Simulation summary

r2SCAN+D4 run on In3B2PAs4 (Imm2), (100) surface, 7.6 Å film (remark: doubtful: it includes the strain energy of another functional's geometry) finished: surface energy γ = 0.5 J/m2
MEAM (force field) run on B2 PtAl(110) surface (#221), thickness t = 8.6 Å finished: surface energy γ = 1.9 J/m2
PBEsol run on IrPd₂Sn₄(11-20) surface (#166), thickness t = 10.5 Å finished: surface energy γ = 1.1 J/m2
HSE06 run on Hf₃Co₂Cu(110) surface (#123), thickness t = 6.7 Å (remark: doubtful: it includes the strain energy of another functional's geometry) finished: surface energy γ = 1.7 J/m2
MACE-MPA-0+D3(BJ) (machine-learned potential) run on K₂PbSn₂Se₄(010) surface (#12), thickness t = 6.2 Å finished: surface energy γ = 0.5 J/m2
HSE06 run on VNiGe(001) surface (#11), thickness t = 13.4 Å (remark: doubtful: it includes the strain energy of another functional's geometry) finished: surface energy γ = 3.2 J/m2
WC run on La3ZnIn2 (P4/mmm), (101) surface, 10.8 Å film finished: surface energy γ = 1.2 J/m2
r2SCAN+SOC run on VMoAs₄(010) surface (#8), thickness t = 6.5 Å (remark: doubtful: it includes the strain energy of another functional's geometry) finished: surface energy γ = 1.5 J/m2
LDA run on Ru(110) surface (#225), thickness t = 16.0 Å (remark: doubtful: it includes the strain energy of another functional's geometry) finished: surface energy γ = 3.3 J/m2
r2SCAN run on NaInSe2 (R-3m), (11-20) surface, 4.0 Å film finished: surface energy γ = 0.3 J/m2
HISS+SOC run on TaW₃(100) surface (#71), thickness t = 9.5 Å (remark: doubtful: it includes the strain energy of another functional's geometry) finished: surface energy γ = 4.5 J/m2
r2SCAN+SOC run on SrAg₂InGa(010) surface (#44), thickness t = 6.7 Å (remark: doubtful: it includes the strain energy of another functional's geometry) finished: surface energy γ = 0.8 J/m2
r2SCAN run on BaMgBi₂(100) surface (#129), thickness t = 4.7 Å (remark: doubtful: it includes the strain energy of another functional's geometry) finished: surface energy γ = 0.5 J/m2
PBEsol run on ordered In₀.₅Al₀.₅S(100) surface (#5), thickness t = 20.0 Å finished: surface energy γ = 0.1 J/m2
PBEsol run on Au₄InSnSb₂(100) surface (#139), thickness t = 14.1 Å finished: surface energy γ = 0.5 J/m2
r2SCAN+rVV10 run on Na₄AgI₅(11-20) surface (#166), thickness t = 8.9 Å finished: surface energy γ = 0.3 J/m2